Calculated properties

Task: estimate the r2SCAN meta-GGA result for a Zn atom (bonded to 4 O; 3.75 Å from the defect) at an O vacancy holding one H (charge +1; as H on metal; the missing O was bonded to 1 In, 1 Ga and 1 Zn; nearest metals Ga at 1.7 Å, Zn at 2.1 Å, In at 2.3 Å, Zn at 2.8 Å and Zn at 3.0 Å) in amorphous InGaZnO₄ (a-InGaZnO₄) (remark: such values missed their lab check; a learned potential made the glass).
Answer: quadrupole coupling C_Q of ⁶⁷Zn 12.7 MHz and field-gradient asymmetry η 0.79